Computed values

We ran PBE on GaSbN2 [P3m1] (at 0.5 GPa) and found that its softest optical mode frequency at q = 0 (negative if unstable) is 68.72 cm⁻¹.